Simulation summary

- monoclinic ZrO2, missing zirconium atom paired with niobium at the zirconium position (v_Zr–Nb_Zr): DFT-HSE06 (remark: the host may rearrange around Nb_Zr–v_Zr(0)) total spin moment for q = 0 1 μB